DFT results

1. Sc3RuIr2P3 (Amm2), point defect As_P (next to 4 Ir, 2 Ru and 3 Sc), 16.7% As: DFT-PBEsol density of states within about 0.4 eV of the Fermi level 0.458 states/eV per atom
2. Zn5S4Te(100) slab (I-4m2), 5.9 Å film: DFT-HSE06 theoretical smallest direct gap 2.398 eV
3. ScSbSeSTe, sheet: DFT-PBE (remark: doubtful) ionization energy 6.09 eV
4. H4MgMnO4, sheet: LDA+U (remark: not the ground state; doubtful: it includes the strain energy of another functional's geometry) energy of mixing from H2MgO2 and H2MnO2 as such sheets 3.128 meV/atom
5. GaAlNAs (P3m1): DFT-r2SCAN density of states within about 0.4 eV of the Fermi level 0.085 states/eV per atom
6. TiPtPb (F-43m): MACE-MPA-0 (machine-learned potential) volume 21.3 Å³/atom
7. delafossite LaCuO2(11-20) slab, 5.7 Å film: DFT-PBEsol electron affinity 1.57 eV
8. PdSeS(010) slab (P21/c), 11.4 Å film: DFT-PBE (remark: doubtful: it includes the strain energy of another functional's geometry) surface energy 0.49 J/m2